Computed values

## SiC (P63mc), Cl on C's site at the Si core of the Frank partial of vacancy type, 4H polytype, Burgers vector 1/4[0001], line along ⟨11-20⟩, fault plane (0001), lowest core structure found, one defect per 12.3 Å of line
HSE06 on r2SCAN geometries results
remark: the same calculation in r2SCAN missed its lab check in Si; an electronic state is unsure
dislocation binding energy with the Fermi level at the middle of the band gap, positive if attractive, defect charge +3 in the bulk and +1 at the dislocation core: 2.80 eV
binding energy to the dislocation in charge state +3 (positive = attractive): 1.72 eV
binding energy to the dislocation in charge state +1 (positive = attractive): 3.73 eV